First-principles data

| crystal | symmetry | case | functional | remark | result |
|---|---|---|---|---|---|
| the reaction SiHI* → SiI* + H* on Ni-terminated δ-Ni2Si(100) (axes b < a < c) | - | - | RPBE//rev-vdW-DF2 | - | activation energy (E_a) relative to the adsorbed reactant state 0.26 eV |
| isolated Al⁰–Re⁰ atom pair | - | μ < 0 if Re is δ−, lowest-energy electronic solution found | scalar-relativistic r²SCAN | - | μ(R = 1.2 Å) 2.03 D; μ(R = 1.3 Å) 1.97 D; μ(R = 1.4 Å) -0.56 D; μ(R = 1.5 Å) -0.07 D; μ(R = 1.6 Å) 0.22 D; μ(R = 1.8 Å) 0.49 D |
| hcp ruthenium | P6_3/mmc | zirconium substitutional (Zr_Ru) | GGA-PBEsol | this method missed its lab check | P_min, lowest principal value of the elastic dipole tensor P_ij (P > 0 for expansion) 12.6 eV; intermediate eigenvalue of the elastic dipole tensor (positive for lattice expansion) 12.6 eV; maximum eigenvalue of the elastic dipole tensor P_ij (positive = expansive) 16.8 eV |
| gaseous Ge(O)Me | - | name: methyloxogermanium | ωB97M-V//ωB97X-D3(BJ) | spin-contaminated | energy change of the cation on relaxation from the neutral geometry -1.02 eV |
| freestanding 1T-SnS2 monolayer with one Pt adatom | - | - | dielectric-dependent range-separated hybrid r²SCAN | such values missed their lab check | donor level (1+/0) above E_v 1.63 eV; donor level (1+/0) below E_c 1.95 eV; vacuum-referenced (+1/0) charge transition level -6.39 eV |
| diamond (carbon) | - | tungsten substitutional (W_C), most stable configuration of each charge state | r²SCAN | - | acceptor level (0/1−) above E_v 3.72 eV; linear pressure coefficient of ε(0/-1) − E_VBM 2 meV/GPa; ∂(E_CBM − ε(0/-1))/∂P 3 meV/GPa |
| wurtzite GaN with Sc on 8.33% of the cation sites | - | (0001) film at 0% biaxial strain, one quasi-random Ga44Sc4N48 cell, uniform polarization reversal through the layered hexagonal structure | r²SCAN | not checked against measurements | energy barrier for polarization reversal 507.8 meV per formula unit; relative energy of the reversed state (initial state = 0, dopants not redistributed) 0.0 meV per formula unit |
| aqueous-phase Si–O bond-breaking reaction between HF and Si(OH)3-OH | - | 2 added explicit waters, c(etchant) = 1 mol/L, along the associative path | ωB97M-V/SMD//B3LYP-D4 | this method missed its lab check; in ωB97M-V/SMD it lies below a neighboring minimum, so is no barrier from that side | Gibbs energy ΔG at 25 °C of transition state 2 (2 hydrogen transfers) referenced to infinitely separated reactants 51.8 kJ mol⁻¹ |